1. reaction Ru(cod)(CO)2* → Ru(CO)2* + cod* on Ru(0001), cod: 1,5-cyclooctadiene: harmonic transition-state theory on optB88-vdW//rev-vdW-DF2 (remark: the same calculation in rev-vdW-DF2 missed its lab check on barriers; a much lower path may exist; DFT didn't follow the whole path; the saddle is mainly another motion than the bond's breaking) log10 of the forward rate constant in s⁻¹ at 200 °C -4.2, log10 of the forward rate constant in s⁻¹ at 300 °C -0.9, log10 of the forward rate constant in s⁻¹ at 400 °C 1.4, log10(k_rev/s⁻¹) at 300 °C, per site at unit coverages 0.1
2. VSi2 (space group P6222), randomly placed Si atoms on V sites, 12.2 per 100 lattice sites, or 37% of the V sites, atoms at rest, averaged over directions: LDA + Kubo-Greenwood on PBEsol geometries (remark: not checked against measurements; the host has few or slow carriers, so it may be off severalfold; the lattice partly rebuilt itself on relaxing; not fully relaxed) residual resistivity ρ_0 175 μΩ cm, concentration-normalised residual resistivity of the defects 14 μΩ cm per % of sites
3. wurtzite GaN alloyed with Gd at 4.17% of the cation sites, zero pressure, single Ga46Gd2N48 SQS realization, uniform (no nucleation or domain walls) switching through the layered hexagonal structure: r²SCAN (remark: not checked against measurements) energy barrier for polarization reversal 464.6 meV per formula unit, energy of the polarization-reversed state with respect to the starting state, for a fixed dopant arrangement 0.0 meV per formula unit
4. amorphous phase of In-Ga-Zn-O with 3:1:2 cation stoichiometry, O atom (bonded to 3 In and 1 Zn; 3.39 Å from the defect) at an O vacancy (charge 0; the missing O was bonded to 1 In, 1 Ga and 2 Zn; nearest metals Ga at 1.7 Å, Zn at 1.8 Å, Zn at 1.9 Å, In at 2.6 Å and Ga at 3.3 Å): HSE06 on r2SCAN geometries (remark: such values missed their lab check; a learned potential made the glass) ¹⁷O QCC (C_Q) -2.64 MHz
5. amorphous Ga-Zn-O with Ga:Zn = 1:1, Zn atom (bonded to 4 O; 3.00 Å from the defect) at interstitial H (charge -1; as H on metal; nearest metals Zn at 1.6 Å, Ga at 2.6 Å, Zn at 2.6 Å, Zn at 3.0 Å and Ga at 3.1 Å): r²SCAN (remark: not checked against measurements; a learned potential made the glass; usually not the lowest form at this charge; without the cell's charged background, about 0.2 eV higher per unit of positive charge; with the core hole its sign may differ) Zn 1s BE shift (initial state only) vs. mean Zn BE of the defect-free film -0.45 eV, ΔE_B(Zn 1s, initial state) with respect to the same site in the defect-free cell -0.10 eV
6. amorphous HfO2 with 6.7 OH/nm², reaction O-H* + WF6 → O-WF5* + HF, simulation cell cross-section 1.19 nm²: HSE06-D3(BJ)//r2SCAN+rVV10 (remark: r2SCAN+rVV10 missed its lab check on barriers; a higher saddle may lie on the way; a lower path may exist; one patch of a glass that a learned potential made) TS energy relative to separated reactants -1.31 eV
7. δ-NbNi3, at the r2SCAN equilibrium geometry, lattice constants ordered a < c < b: GGA-PBEsol ballistic-limit conductance per cross-sectional area, current crossing the (111) plane 0.564 ×10¹⁵ S/m²
8. InGaZnO4 (space group P2/m), interstitial hydrogen atom paired with an oxygen monovacancy (H_i–V_O), cations ordered, O site, first shell of 1 Ga + 3 In with mean distance 2.15 Å, m_tot = 0 μB at q = +3 and 1 μB at q = +2, metastable (not lowest-energy) state at q = +2: DD-r2SCAN (remark: one charge is never the lowest (negative U); the pair isn't bound at some charges; an unsure charge correction) mass-weighted displacement ΔQ between charge states +3 and +2 3.77 amu^½ Å, max. atomic displacement, +3/+2 0.20 Å
9. wurtzite AlN with Sc on 41.7% of the cation sites, (0001) film at -3% biaxial strain, one quasi-random Al28Sc20N48 cell, uniform polarization reversal through the layered hexagonal structure: LDA half the switched polarization along c 121.1 μC/cm2
10. a-WO3 surface (4.1 OH nm⁻²) representing the native oxide of tungsten, reaction MoOF4 → MoOF3* + F*, simulation cell cross-section 1.46 nm²: optB88-vdW//r2SCAN+rVV10 (remark: not checked against measurements; one patch of a glass that a learned potential made; other bonds change too) reaction energy from the separated reactants to the adsorbed products -0.81 eV
11. outward diffusion of H at the Cu(110) surface, 1.8 H atoms/nm², from its most stable site up to 2.15 Å deep to that on the surface: BEEF-vdW on rescaled rev-vdW-DF2 geometries energy barrier for the entire pathway, neglecting zero-point vibrational energy 0.34 eV
12. the gas-phase reaction Cu3Cl3 → 3 CuCl: rev-vdW-DF2//PBE0-D3(BJ) (remark: not checked against measurements) 298 K dissociation enthalpy 528.5 kJ mol⁻¹
13. dehydrated amorphous SiO2 with 1.4 free OH groups per nm² and strained, exposed Si atoms, reaction [C4H9S]* + MoCl5 → Cl* + [C4H9S]MoCl4 at a full inhibitor layer of butanethiol (bound by BuSH → C4H9S* + H*; 0.7 per nm²), simulation cell cross-section 1.45 nm²: r2SCAN+rVV10 (remark: an unconfirmed saddle; one patch of a glass that a learned potential made; the slab has a lower form) QTAIM charge of the reacting Si atom at the transition state 3.21 e, QTAIM charge of the reacting S atom at the transition state -0.38 e, QTAIM charge of the reacting Mo atom at the transition state 1.99 e, QTAIM charge of the reacting Cl atom at the transition state -0.71 e
14. oxygen vacancy near the a-SiO2/a-InGaZnO4 interface, in the amorphous SiO2, 5.6 Å away from interface 1: HISS (remark: one site in one model; one charge is only metastable; the same calculation in HSE06 missed its lab check) (+2/+1) charge transition level above the VBM of amorphous InGaZnO4 3.97 eV, (+1/0) charge transition level above the VBM of amorphous InGaZnO4 4.44 eV
15. amorphous In-Zn-O with In:Zn = 1:2, In atom (bonded to 5 O; to 6 O without the defect; 3.19 Å from the defect) at an O vacancy (charge +2; the missing O was bonded to 3 In and 1 Zn; nearest metals In at 2.3 Å, Zn at 2.5 Å, In at 2.7 Å, In at 3.2 Å and In at 3.3 Å): r²SCAN (remark: not checked against measurements; a learned potential made the glass; without the cell's charged background, about 0.2 eV higher per unit of positive charge; with the core hole its sign may differ) In 1s BE shift (initial state only) vs. mean In BE of the defect-free film 0.00 eV, ΔE_B(In 1s, initial state) with respect to the same site in the defect-free cell -0.03 eV
16. gas-phase dissociation SnMe2(OMe) → SnMe(OMe) + CH3: ωB97M-V//ωB97X-D3(BJ) (remark: not checked against measurements) dissociation energy at 0 K 1.25 eV